Computed values

We ran DFT (r2SCAN) on a Ge-on-Si substitution (next to 2 Pd, 4 Pt and 2 Si) in orthorhombic PtPdSi2 (Pmc21) (12.5% Ge) and found that its cell parameter a is 3.554 Å, its length of lattice vector b is 6.064 Å, its cell parameter along the c axis is 5.619 Å, its average distance from the dopant site to its 8 nearest neighbors is 2.649 Å and its lattice volume change on a per-atom basis is 1.244 %. When an Y-on-Ta substitution (site 1 of 2) in 6R-tantalum diselenide (1 in 8) is calculated with DFT (LDA), the substitution energy is -1.17 eV. When a neutral Bi vacancy defect (site 1 of 2) in tetragonal CsRbCa2Bi2 (P4mm) (24-atom cell) is calculated with MS0 (remark: doubtful: the moment doesn't fit the electron count, so bands are partly filled on this k-mesh), the total magnetization of the cell is 0.828 μB and the largest local spin magnetic moment μ_spin is 0.012 μB. We ran hybrid DFT (HSE06) on LaCrCl6 (Fm-3m) and found that its ρ is 2.504 g/cm³, its mean NN distance is 2.400 Å, its cell parameter a is 10.23 Å and its mean nearest-neighbour distance of Cl is 2.348 Å. We ran PBEsol+SOC on a C-on-S substitution (site 1 of 2) in 4H-zinc sulfide (1 in 16) (remark: doubtful: the moment doesn't fit the electron count, so bands are partly filled on this k-mesh) and found that its total magnetization of the cell is 1.315 μB, its largest local spin magnetic moment μ_spin is 0.355 μB and its largest absolute orbital contribution to an atom's magnetic moment is 0.001 μB. When a sheet of AgCrP2S6 (P2/c) (2 layers) is calculated with DFT (r2SCAN) (remark: not the ground state), the CBM depth below vacuum is 4.85 eV. When rhombohedral In4GaAsSb4(11-20) surface (R3m) (4.5 Å film) is calculated with HSEsol (remark: doubtful: this k-mesh is coarse for a metal), the IP is 5.28 eV. We ran HISS on tetragonal Y4CSn2(100) surface (I4/mmm) (11.8 Å film) and found that its electron work function is 3.32 eV. When tetragonal Ga4SnSb2Te (I-42m) is calculated with DFT (r2SCAN), the cell parameter a is 6.170 Å and the cell parameter along the c axis is 12.35 Å. We ran DFT (PBEsol) on the (11-20) surface of Nb4V2Mo3 (P-3m1) (4.5 Å film) and found that its electron work function is 4.52 eV. We ran PET-MAD-S 1.6 (machine-learned potential) on orthorhombic CaAuMg2Ga (Fmm2) and found that its atomic volume is 22.6 Å³/atom. We ran DFT (PBEsol) on a neutral He interstitial in MgZnS2 (P-4m2) (under +1.5% of biaxial strain in the (001) plane, 32-atom cell, from the pure elements) and found that its formation energy E_f is 0.63 eV. We ran PET-OMat-S (machine-learned potential) on rhombohedral In4AlAs3Sb2(11-20) surface (R3m) (8.7 Å film) and found that its E_surf is 0.36 J/m^2. We ran vdW-DF on a Pt-on-Ni substitution in monoclinic NiAg2CuO4 (P2/m) (1 in 4) (remark: doubtful: it includes the strain energy of another functional's geometry) and found that its substitution energy is 0.58 eV. We ran DFT (r2SCAN) on neutral antisite Ru on the Al sublattice (site 4 of 6) in tetragonal Ru3IrCu2Al6 (P4mm) (48-atom cell) and found that its mean outward NN displacement Δr around the defect is 0.079 Å and its largest host-atom relaxation distance is 0.196 Å. When a neutral Te-on-Se antisite (site 3 of 4) in Zr3SSe4Te (P3m1) (36-atom cell) is calculated with r2SCAN+D3(BJ), the density of electronic states g(E) within roughly 0.4 eV on either side of the Fermi level is 0.154 states/eV per atom. We ran BEEF-vdW on the (100) surface of Hf2MoZn2 (Cmmm) (5.4 Å film) (remark: doubtful: it includes the strain energy of another functional's geometry) and found that its E_surf is 1.73 J/m^2. We ran DFT (r2SCAN) on tetragonal KCuFCl2(100) surface (I4/mcm) (3.5 Å film) and found that its E_surf is 0.24 J/m^2. When ZrTiCoPd (P4mm) is calculated with DFT (r2SCAN), the atomic volume is 15.5 Å³/atom. When tetragonal NaCd2InS4(100) surface (I-42m) (12.1 Å film) is calculated with DFT (r2SCAN), the CBM depth below vacuum is 4.31 eV. When monoclinic Rb2TeBr3ClI2 (Cm) is calculated with AM05 (remark: doubtful: it includes the strain energy of another functional's geometry), the mixing energy relative to Rb2TeBr4I2 and Rb2TeCl4I2 in the I4/m structure is 1.067 meV per atom. When a S-on-P substitution (site 1 of 2) in hexagonal Sc4P3Te (P63/mmc) (1 in 18) is calculated with hybrid DFT (HSE06), the density of electronic states g(E) within roughly 0.4 eV on either side of the Fermi level is 0.238 states/eV per atom. We ran hybrid DFT (HSE06) on the (10-11) surface of Ta2N (P-31m) (6.7 Å film) (remark: doubtful: it includes the strain energy of another functional's geometry) and found that its E_surf is 3.12 J/m^2. We ran r2SCAN+rVV10 on tetragonal TiZn(101) surface (P4/mmm) (18.0 Å film) and found that its density of electronic states g(E) within roughly 0.2 eV on either side of the Fermi level is 1.108 states/eV per atom.